First-principles data

[r2SCAN+rVV10] monoclinic La6As2Te3Se [C2/m]: mean La Bader volume = 24.0 Å³, mean As Bader volume = 35.4 Å³, mean Te Bader volume = 42.4 Å³, mean Se Bader volume = 33.8 Å³
[DFT-r2SCAN] Co5Ni5Pt2 [C2/m]: magnitude of the Co spin magnetic moment with spin-orbit coupling = 2.06 μ_B, magnitude of the Ni spin magnetic moment with spin-orbit coupling = 0.78 μ_B, magnitude of the Pt spin magnetic moment with spin-orbit coupling = 0.36 μ_B, total spin mag. moment incl. SO coupling = 13.89 μB per formula unit
[DFT-r2SCAN] hexagonal Hf3RhPd2Al3 [P-62m]: L* = 80, color coordinate a* = 1, b* coordinate in CIELAB colour space = 4, C*_ab = 4
[DFT-r2SCAN] triclinic Ba2PbAmO6 [P-1]: μ_0M_s = 0.36 T
[r2SCAN+rVV10] tetragonal CsYTe4 [P4/nbm]: effective mass of holes in the a–b plane = 0.26 m₀
[DFT-r2SCAN] cubic CaPt4Ge12 [Im-3]: volume = 19.1 Å³ per atom
[DFT-r2SCAN] HfTi6Sn6 [P6/mmm]: formation energy per atom = -0.39 eV/atom
[DFT-r2SCAN] rhombohedral KZn2(BO3)Cl2 [R32]: K 3p orbital occupancy per atom = 6.0, band center ε_3p − E_VBM of occupied K states = -11.67 eV, Zn 3d orbital occupancy per atom = 9.9, band center ε_3d − E_VBM of occupied Zn states = -4.14 eV, B 2p orbital occupancy per atom = 1.0, band center ε_2p − E_VBM of occupied B states = -4.45 eV